DFT results

Task: estimate the TM result for molybdenum substituting for palladium (Mo_Pd) (10-fold site) in Pd₃S [Cmcm] (1 in every 24 substituted) (remark: doubtful: it includes the strain energy of another functional's geometry).
Answer: substitution energy 0.43 eV

Q: What does HSE06 give for Hf₃Ta₂NbC₆ [P1̄]?
A: The density of electronic states g(E) within roughly 0.4 eV on either side of the Fermi level is 0.224 states/eV per atom.

Q: What does PBEsol give for the (100) surface of Sr₂In₃ [Fdd2] (film 11.3 angstroms in thickness)?
A: The work function is 3.09 eV.

Q: What does r2SCAN+SOC give for Mg₂YAu [Cmcm]?
A: The density of electronic states g(E) within roughly 0.2 eV on either side of the Fermi level is 0.579 states/eV per atom.

Task: estimate the r2SCAN result for the (101) surface of Ti3FeIr2 [P4/mmm] (11.2 Å film).
Answer: E_surf 2.73 J/m2

Q: What does WC give for the (001) surface of Hf2PtGa2 [C2/m] (8.6 Å film)?
A: The computed band gap is 0.00 eV.

Q: What does r2SCAN give for scandium substituting for zirconium (Sc_Zr) (site 3 of 3) in Hf₂Zr₆CN₇ [P1̄] (1 in every 12 substituted)?
A: The density of electronic states g(E) within roughly 0.4 eV on either side of the Fermi level is 0.284 states/eV per atom.

Task: estimate the PBEsol result for a neutral platinum vacancy defect (Vac_Pt) (5-fold site) in Sr₃Pt₄Ga₇ [P1̄] (relative to the pure elements, supercell of 28 atoms).
Answer: ΔEf 2.19 eV

Task: estimate the HISS result for a (100) thin film of YPd₂Au₈ (ca. 7 Å thick, in the ordered crystal's own setting, outermost Au sites occupied by Cu) (remark: doubtful).
Answer: density of electronic states g(E) within roughly 0.2 eV on either side of the Fermi level 0.311 states/eV per atom

Q: What does PBEsol give for gallium substituting for cobalt (Ga_Co) (6-fold site) in Zr₄Co₇Ge₆ [Im3̄m] (1 in every 14 substituted)?
A: The substitution energy is 2.25 eV.

Q: What does PBEsol give for YCo₂Ni₂Sn₆ [Fmm2]?
A: The density of electronic states g(E) within roughly 0.4 eV on either side of the Fermi level is 0.590 states/eV per atom and the mixing enthalpy with respect to I4̄2m YCo₄Sn₆ and I4̄2m YNi₄Sn₆ is 1.227 meV/atom.

Task: estimate the vdW-DF-C09 result for Ag₅Al₂ [R3̄m] (remark: doubtful: it includes the strain energy of another functional's geometry).
Answer: formation energy -0.04 eV per atom

Task: estimate the MACE-MPA-0+D3(BJ) (machine-learned potential) result for Y₄ScAlO₉ [P2₁/c].
Answer: G_VRH 52.03 GPa, Young's modulus E in the Hill approximation 135.4 GPa, largest normal-mode wavenumber at the simulation cell's Brillouin-zone center 807.4 1/cm, mixing enthalpy with respect to P21/c Y₄Al₂O₉ and P21/c Y₄Sc₂O₉ 17.79 meV/atom, Poisson's ratio (Voigt–Reuss–Hill average) 0.302 and speed of sound (longitudinal, polycrystalline) 6.423 km/s

Q: What does PET-OMAD-S (machine-learned potential) give for Sn substituting for Al (next to 8 Al and 4 Ti) in TiTaAl4 [I-4m2] (1 in 16)?
A: The substitution energy is 0.67 eV.

Q: What does HSE06 give for silicon substituting for gallium (Si_Ga) (site 2 of 2) in ZnGa₄Al₅ [P1̄] (1 in every 20 substituted)?
A: The substitution energy is 0.60 eV.

Q: What does PBEsol give for zirconium substituting for hafnium (Zr_Hf) in Hf₂MnCo₃ [P6₃/mmc] (1 in every 12 substituted) (remark: not the ground state)?
A: The substitution energy is 0.16 eV.